Crystal	System	Functional	Remark	Co-adsorption energy of both molecules before reaction (negative if bound) [eV]	Reaction energy (from the separated reactants to the separated products) [eV]	Reaction energy (from the separated reactants to the adsorbed products, before desorption) [eV]	Desorption energy of the gaseous product [eV]
amorphous SiO$_2$ slab carrying 4.1 F atoms per nm² of surface	etch step (*O)2SiF2 + HF(g) + HF(g) → (*O)SiF3 + *OH + HF(g) (HF breaking the Si-O back bond, with a second HF as the proton's relay; once the site has reacted with 1 HF), at the Si that starts bonded to F at 1.56, F at 1.57, O at 1.60 and O at 1.60 Å, whose 1.60 Å bond breaks, 1.45 nm² cell	RPBE//r2SCAN+rVV10	not checked against measurements; one patch of a glass that a learned potential made; one site of one small amorphous model; the surface is metastable, as it has a lower form	0.00	-0.24	-0.49	0.25